{"formula": "Y6Pt2C", "sg": "P2_1/c", "xc": "r²SCAN", "states at Fermi level with spin-orbit coupling [per eV per atom]": 0.85, "cohesive energy with spin-orbit coupling [eV/atom]": 5.50}
{"formula": "Sr2CuO2(CO3)", "sg": "I-42m", "xc": "r²SCAN", "hole mass (in the ab plane) [m_e]": 0.36}
{"formula": "LaPd2P2", "sg": "P4/nmm", "xc": "r²SCAN", "mean Bader charge (La) [e]": 1.65, "mean Bader charge (Pd) [e]": -0.32, "mean Bader charge (P) [e]": -0.51}
{"formula": "CaV2TeO8", "sg": "C2/m", "xc": "HSE", "computed band gap [eV]": 2.64}
{"formula": "CaCrP2O7", "sg": "P-1", "xc": "HSE", "computed least direct gap [eV]": 4.51}
{"formula": "SrLaCuSe2S", "sg": "Cmcm", "xc": "r2SCAN+rVV10", "gap slope with pressure [meV/GPa]": -30.5, "computed gap slope with log volume [eV]": 1.64, "computed least direct gap slope with log volume [eV]": 0.13, "hydrostatic bulk modulus [GPa]": 53.8}
{"formula": "CaYPd", "sg": "I4mm", "xc": "r²SCAN", "states at the Fermi level per eV per atom of its element (Ca 3d)": 0.59, "states at the Fermi level per eV per atom of its element (Y 4d)": 0.96, "states at the Fermi level per eV per atom of its element (Pd 4d)": 0.16}
{"formula": "Fe4Co8AlSi3", "sg": "R-3m", "xc": "r²SCAN", "shear modulus [GPa]": 124, "Young's modulus [GPa]": 314, "Poisson ratio": 0.27, "density [g/cm³]": 7.57, "hydrostatic bulk modulus [GPa]": 226, "universal anisotropy index": 0.54}
{"formula": "CdTi(PO4)2", "sg": "C2/m", "xc": "r²SCAN", "electrons per atom (filled shells, O 2p)": 5.0, "band centre from the valence band top (filled shells, O 2p) [eV]": -3.13}
{"formula": "C10H17NO5S", "sg": "P-1", "xc": "r2SCAN+rVV10", "electrons per atom (filled shells, C 2p)": 2.8, "band centre from the valence band top (filled shells, C 2p) [eV]": -4.32, "electrons per atom (filled shells, H 1s)": 0.7, "band centre from the valence band top (filled shells, H 1s) [eV]": -4.76, "electrons per atom (filled shells, O 2p)": 4.6, "band centre from the valence band top (filled shells, O 2p) [eV]": -3.69}
{"formula": "In3CrF6", "sg": "P4/mnc", "xc": "r2SCAN+U shifted to the HSE06 gap", "refractive index at long wavelengths": 2.04, "electronic permittivity": 4.15, "refractive index at 589 nm": 2.16, "birefringence at long wavelengths": 0.006, "birefringence at 589 nm": 0.011, "onset of direct absorption at 1 per μm [eV]": 3.42}
{"formula": "CaIn2P2", "sg": "R-3m", "xc": "r2SCAN+rVV10", "energy above hull [meV/atom]": 0.0, "cohesive energy [eV/atom]": 3.69, "density [g/cm³]": 4.49}